Calculated properties

Task: estimate the RPBE result for the Cu(111) surface under +1.5% strain at 400 °C and 100 Pa.
Answer: lowest exchange energy with the second layer 0.00 eV and barrier of O + H 1.05 eV

Task: estimate the RPBE result for the (0001) facet of Os (400 °C, 100 Pa).
Answer: lowest exchange energy with the second layer 0.00 eV, barrier of O + H 1.67 eV and barrier of OH + H 0.80 eV